First-principles data

crystal	symmetry	theory	enthalpy of formation [eV per atom]
Rh$_3$ZnAl$_2$	P4/mmm	r2SCAN	-0.98